First-principles data

HSE06 hybrid DFT gives an O vacancy near the interface of SiO2 on Si0.75Ge0.25(001) strained to Si (0.3 Å into the Si0.75Ge0.25 from interface 1) (remark: one site in one model; shallow levels aren't counted) a stable charge across the gap of Si0.75Ge0.25 of 0.00 e.